Within ωB97X-D3(BJ), the gas-phase protolysis SiH2I2 + H2O2 → SiH2IOOH + HI is found to have a newly formed Si–O bond distance in product 1 of 1.67 Å, a Mayer bond order of the new Si-O bond in the first product of 1.18, a Hirshfeld charge q(Si) in the first product of 0.35 e, a length of the newly formed H–I bond in the second product of 1.61 Å and a Mayer bond order of the new H-I bond in the second product of 0.99. the first transition state in the aqueous cleavage of the Si-O bond of Si(OH)3-OAl(OH)2(H2O) (a cluster model of a silicate of Al) by HF2⁻ (3 further explicit waters, etchant at 1 mol/L, associative path; at this point: Si-F forms) was studied in B3LYP-D4/C-PCM, where its length of the Si–O bond to the leaving group equals 1.614 Å, its imag. freq. (abs. value) equals 107 cm⁻¹, its forming Si–F bond distance equals 2.022 Å and its angle between the forming bond and the leaving-group bond equals 88 deg. Within B3LYP-D4/C-PCM, the first transition state in the aqueous cleavage of the Si-O bond of SiF3-OSi(OH)3 (a cluster model of SiO2) by HF2⁻ (1 further explicit water, etchant at 1 mol/L, associative path; at this point: Si-F forms) is found to have a length of the Si–O bond to the leaving group of 1.587 Å, an imag. freq. (abs. value) of 93 cm⁻¹, a forming Si–F bond distance of 2.336 Å and an angle between the forming bond and the leaving-group bond of 83 deg. Within B3LYP-D4/C-PCM, Si(CH₂NH₂)(OH)₂-OSiH₃ (solvent: water) (unreacted, with the bond to be attacked shown as a dash) is found to have a length of the Si–O bond to the leaving group of 1.633 Å. Within ωB97X-D3(BJ), the protonolysis reaction SiF(OCH₃)₃(g) + CH₃OH(g) → Si(OCH₃)₄(g) + HF(g) is found to have a newly formed Si–O bond distance in product 1 of 1.63 Å, a Mayer bond order of the new Si-O bond in the first product of 1.21, a Hirshfeld charge q(Si) in the first product of 0.55 e, a length of the newly formed H–F bond in the second product of 0.93 Å and a Mayer bond order of the new H-F bond in the second product of 0.97. the second intermediate in the aqueous cleavage of the Si-O bond of Si(OH)3-OGe(OH)3 (a cluster model of SiGe's oxide) by H3PO4 with H3O⁺ (3 further explicit waters, etchant at 1 mol/L, its parts already together, associative path; at this point: adduct) was studied in B3LYP-D4/C-PCM, where its length of the Si–O bond to the leaving group equals 1.994 Å. Within B3LYP-D4/C-PCM, the fourth intermediate in the aqueous cleavage of the Si-O bond of Si(NH2)(OH)2-OSiH3 (a cluster model of silicon oxynitride) by H3PO4 with H3O⁺ (3 further explicit waters, etchant at 1 mol/L, its parts already together, associative path; at this point: adduct) is found to have a length of the Si–O bond to the leaving group of 1.652 Å. Within B3LYP-D4/C-PCM, the third transition state in the aqueous cleavage of the Si-O bond of SiF-O at a corner of the cube Si8O12, whose other corners bear H (a cluster model of SiO2) by HF (3 further explicit waters, etchant at 1 mol/L, associative path; at this point: Si-O breaks) is found to have a length of the Si–O bond to the leaving group of 2.107 Å and an imag. freq. (abs. value) of 65 cm⁻¹. the first intermediate in the aqueous cleavage of the Si-O bond of Si(OSiH3)F2-OSiH3 (a cluster model of SiO2) by F⁻ (4 further explicit waters, etchant at 1 mol/L, associative path; at this point: adduct) was studied in B3LYP-D4/C-PCM, where its length of the Si–O bond to the leaving group equals 1.668 Å. the first transition state in the aqueous cleavage of the Si-O bond of Si(OH)2-O in the ring Si(OH)2O(SiH2O)4 (a cluster model of SiO2) by H2F3⁻ (3 further explicit waters, etchant at 1 mol/L, associative path; at this point: Si-F forms and H transfer) was studied in B3LYP-D4/C-PCM, where its length of the Si–O bond to the leaving group equals 1.659 Å, its imag. freq. (abs. value) equals 130 cm⁻¹, its forming Si–F bond distance equals 2.277 Å and its angle between the forming bond and the leaving-group bond equals 176 deg. Within B3LYP-D4/C-PCM, the third transition state in the aqueous cleavage of the Si-O bond of SiF3-OHf(OH)3 (a cluster model of a silicate of Hf) by HF (3 further explicit waters, etchant at 1 mol/L, associative path; at this point: Si-O forms) is found to have a length of the Si–O bond to the leaving group of 1.720 Å, an imag. freq. (abs. value) of 56 cm⁻¹, a forming Si–O bond distance of 2.944 Å and an angle between the forming bond and the leaving-group bond of 73 deg. INT3 of OH⁻ attack on the Si-O bond of the Si(OH)₂F-OSiH₃ cluster model of SiO₂ in aqueous solution (6 further explicit waters, etchant at 1 mol/L, associative path; at this point: adduct) was studied in B3LYP-D4/C-PCM, where its length of the Si–O bond to the leaving group equals 1.775 Å. the first transition state in the aqueous cleavage of the Si-O bond of Si(OH)3-OGe(OH)3 (a cluster model of SiGe's oxide) by HF2⁻ with NH4⁺ (3 further explicit waters, etchant at 1 mol/L, its parts already together, associative path; at this point: Si-F forms) was studied in B3LYP-D4/C-PCM, where its length of the Si–O bond to the leaving group equals 1.626 Å, its imag. freq. (abs. value) equals 187 cm⁻¹, its forming Si–F bond distance equals 2.257 Å and its angle between the forming bond and the leaving-group bond equals 86 deg. Within B3LYP-D4/C-PCM, the fourth intermediate in the aqueous cleavage of the Si-O bond of Si(NH2)2(OH)-OSiH3 (a cluster model of silicon oxynitride) by H3PO4 with H3O⁺ (3 further explicit waters, etchant at 1 mol/L, its parts already together, associative path; at this point: adduct) is found to have a length of the Si–O bond to the leaving group of 1.630 Å. the fourth intermediate in the aqueous cleavage of the Si-O bond of Si(NH2)3-OSiH3 (a cluster model of silicon oxynitride) by HF with H3PO4 (3 further explicit waters, etchant at 1 mol/L, its parts already together, associative path; at this point: adduct) was studied in B3LYP-D4/C-PCM, where its length of the Si–O bond to the leaving group equals 1.713 Å, its silicon–fluorine distance in the new bond equals 1.709 Å and its angle θ between the newly formed bond and the bond to the leaving group (LG) equals 93 deg. the first transition state in the aqueous cleavage of the Si-O bond of SiF-O at a corner of the cube Si8O12, whose other corners bear H (a cluster model of SiO2) by HF with H3O⁺ (3 further explicit waters, etchant at 1 mol/L, its parts already together, associative path; at this point: Si-F forms and H transfer) was studied in B3LYP-D4/C-PCM, where its length of the Si–O bond to the leaving group equals 1.620 Å, its imag. freq. (abs. value) equals 252 cm⁻¹, its forming Si–F bond distance equals 2.106 Å and its angle between the forming bond and the leaving-group bond equals 82 deg. Within ωB97X-D3(BJ), the first-order saddle point on the gas-phase ligand-exchange pathway from Si(OCH₃)₄ + GeH₄ to SiH(OCH₃)₃ + GeH₃OCH₃ (reaction path with 2S+1 = 1) is found to have a d(Si–O) of the breaking bond of 1.80 Å, a Si-O Mayer bond order (breaking bond) of 0.68, a d(Ge–H) of the breaking bond of 1.89 Å, a Ge-H Mayer bond order (breaking bond) of 0.34, a forming Si–H bond length of 1.64 Å and a Mayer bond order of the forming Si-H bond of 0.53. Within B3LYP-D4/C-PCM, the first intermediate in the aqueous cleavage of the Si-O bond of Si(OH)3-OSi(OH)3 (a cluster model of SiO2) by H3PO4 (2 further explicit waters, etchant at 1 mol/L, associative path; at this point: adduct) is found to have a length of the Si–O bond to the leaving group of 1.665 Å. the second transition state in the aqueous cleavage of the Si-O bond of Si(OH)F2-OH by F⁻ (3 further explicit waters, etchant at 1 mol/L, associative path; at this point: 2 H transfers) was studied in B3LYP-D4/C-PCM, where its length of the Si–O bond to the leaving group equals 1.854 Å and its imag. freq. (abs. value) equals 922 cm⁻¹. Within B3LYP-D4/C-PCM, the fourth intermediate in the aqueous cleavage of the Si-O bond of Si(OH)3-OSi(CH3)3 (a cluster model of a silylated oxide or low-k film) by H3PO4 (3 further explicit waters, etchant at 1 mol/L, associative path; at this point: adduct) is found to have a length of the Si–O bond to the leaving group of 1.975 Å. Within B3LYP-D4/C-PCM, the second transition state in the aqueous cleavage of the Si-O bond of Si(NH2)(OH)2-OSiH3 (a cluster model of silicon oxynitride) by H2F3⁻ (3 further explicit waters, etchant at 1 mol/L, associative path; at this point: Si-F forms and H transfer) is found to have a length of the Si–O bond to the leaving group of 1.690 Å, an imag. freq. (abs. value) of 130 cm⁻¹, a forming Si–F bond distance of 2.287 Å and an angle between the forming bond and the leaving-group bond of 170 deg. Within B3LYP-D4/C-PCM, the first intermediate in the aqueous cleavage of the Si-O bond of Si(NH2)3-OSiH3 (a cluster model of silicon oxynitride) by HF with HCl (3 further explicit waters, etchant at 1 mol/L, its parts already together, associative path; at this point: adduct) is found to have a length of the Si–O bond to the leaving group of 1.636 Å, a silicon–fluorine distance in the new bond of 1.644 Å and an angle θ between the newly formed bond and the bond to the leaving group (LG) of 115 deg. Within ωB97X-D3(BJ), the protonolysis reaction Si(CH₃)(OH)₃(g) + H₂O(g) → Si(OH)₄(g) + CH₄(g) is found to have a newly formed Si–O bond distance in product 1 of 1.64 Å, a Mayer bond order of the new Si-O bond in the first product of 1.25, a Hirshfeld charge q(Si) in the first product of 0.57 e, a length of the newly formed H–C bond in the second product of 1.10 Å and a Mayer bond order of the new H-C bond in the second product of 1.00. Within B3LYP-D4/C-PCM, the first intermediate in the cleavage of the Si–O bond of the SiO₂ cluster model Si(OSiH₃)₃-OSiH₃ by H₂F₃⁻ in water (3 further explicit waters, etchant at 1 mol/L, associative path; at this point: adduct) is found to have a length of the Si–O bond to the leaving group of 1.747 Å, a silicon–fluorine distance in the new bond of 1.778 Å and an angle θ between the newly formed bond and the bond to the leaving group (LG) of 180 deg.